Simulation summary

r2SCAN meta-GGA predicts that the (11-20) surface of SrHfP2 [R3m] (7.6 Å film) has an ionization energy of 3.61 eV.
DFT (PBEsol) gives the (010) surface of Zn5S2SeTe2 [Cm] (4.0 Å film) an ionization energy of 5.73 eV.
DFT (PBEsol) gives an ultrathin sheet of TeAsCl (remark: doubtful) an ionization energy of 5.40 eV.
r2SCAN meta-GGA predicts that the (110) facet of tetragonal InBN2 [I-42d] (film thickness 4.8 Å) has an ionization energy of 4.73 eV.
r2SCAN meta-GGA predicts that a slab model of the (100) surface of KGeF3 (~14 Å thick, indexed on the ordered crystal's axes, outermost K replaced by Rb) has an ionization energy of 5.00 eV.
LAK predicts that the (100) surface of Li2CN2 [I4/mmm] (7.3 Å film) has an ionization energy of 5.15 eV.
HSE06 hybrid DFT gives the (110) surface of HgGeSe [Pmn21] (13.3 Å film) an ionization energy of 4.84 eV.
DFT-LDA gives the (100) facet of tetragonal TiGeO4 [I-4m2] (film thickness 3.7 Å) an ionization energy of 8.36 eV.
HISS predicts that the (100) facet of orthorhombic cobalt phosphosulphide [Pmn21] (film thickness 13.4 Å) has an ionization energy of 5.48 eV.
r2SCAN meta-GGA gives Va_S^0 (site 2 of 3) in a sheet of Bi5SbS3Te6 (30 atoms per supercell) (remark: doubtful: the cells may differ in a second way, such as a distortion that only some of them made, so their differences needn't come from the stated change) an ionization energy of 5.13 eV.
PBEsol+D3(BJ) predicts that the (100) facet of K2NiF4-type C2S (film thickness 5.3 Å) has an ionization energy of 3.88 eV.
DFT (PBEsol) predicts that the (100) facet of triclinic LiCl2 [P-1] (film thickness 14.0 Å) has an ionization energy of 6.98 eV.
OFR2 gives the (110) facet of ReO3-type calcium zirconium hexafluoride (film thickness 12.0 Å) an ionization energy of 8.57 eV.
HISS gives the (010) facet of monoclinic Al2InB2As5 [Cm] (film thickness 3.8 Å) an ionization energy of 6.06 eV.
DFT (PBEsol) predicts that the (010) facet of monoclinic Ga2SSe2 [Cm] (film thickness 9.4 Å) has an ionization energy of 5.65 eV.
BEEF-vdW predicts that an ultrathin sheet of HfAg2Cl6 has an ionization energy of 7.22 eV.
r²SCAN+D3(BJ)-ATM predicts that the (010) facet of orthorhombic ZnCd2Se3 [Imm2] (film thickness 18.9 Å) has an ionization energy of 5.85 eV.
r2SCAN meta-GGA gives Te_P in a sheet of AlLiP2S6 (1 out of 8) an ionization energy of 5.86 eV.
HISS+SOC gives the (100) facet of tetragonal CuAgCs2Br6 [I4/mmm] (film thickness 3.7 Å) an ionization energy of 7.10 eV.
HSE03 predicts that the (11-20) facet of trigonal Ga3InN2As2 [P3m1] (film thickness 5.4 Å) has an ionization energy of 5.36 eV.
HSE06 hybrid DFT gives the (010) surface of Y2Se3 [C2/c] (12.0 Å film) an ionization energy of 6.12 eV.
DFT (PBEsol) predicts that the (100) facet of orthorhombic Ca2RbCl5 [Immm] (film thickness 6.3 Å) has an ionization energy of 6.22 eV.
HISS gives an ultrathin sheet of rhombohedral Sn3S4Se2 [R3] (2-layer stack) (remark: doubtful) an ionization energy of 7.02 eV.
r²SCAN+SOC gives the (001) facet of monoclinic InIrO4 [P21/c] (film thickness 7.8 Å) an ionization energy of 5.86 eV.
HSE06+D3 gives an ultrathin sheet of rhombohedral Tl2SrO2 [R-3m] (3-layer stack) an ionization energy of 5.39 eV.
HSE06 hybrid DFT gives the (101) facet of tetragonal Hg2SiTe4 [I-42m] (film thickness 11.1 Å) an ionization energy of 5.66 eV.
r²SCAN+D3(BJ)-ATM predicts that the (100) facet of tetragonal strontium lanthanum gallate [I4mm] (film thickness 7.7 Å) has an ionization energy of 4.89 eV.
r²SCAN+rVV10 predicts that the (110) facet of monoclinic FeAs4 [C2/m] (film thickness 10.5 Å) has an ionization energy of 4.97 eV.
HSE06 hybrid DFT gives the (10-11) facet of rhombohedral tin sesquiselenide [R-3c] (film thickness 5.8 Å) (remark: doubtful: this k-mesh is coarse for a metal) an ionization energy of 5.48 eV.
r2SCAN meta-GGA gives the (001) facet of monoclinic ZnNaCsS2 [C2/c] (film thickness 8.2 Å) an ionization energy of 4.50 eV.
DFT-LDA predicts that the (100) surface of AgHg2BSe4 [I-4] (8.6 Å film) has an ionization energy of 5.04 eV.
r2SCAN meta-GGA predicts that the (100) facet of orthorhombic Cd2MgS2Se [Imm2] (film thickness 8.3 Å) has an ionization energy of 6.38 eV.